formula  space group  case  functional  density of states within about 0.4 eV of the Fermi level [states/eV per atom]
Sr2Ir4ZnSn3  P-4m2  neutral Sn vacancy (4-fold site), 30-atom cell  PBEsol  0.532